Simulation summary

Crystal & Space group & Theory & Average volume per atom [Å³ per atom] \\
\hline
tetragonal RuHf$_2$Zr & P4mm & PET-OMAD-S (machine-learned potential) & 19 \\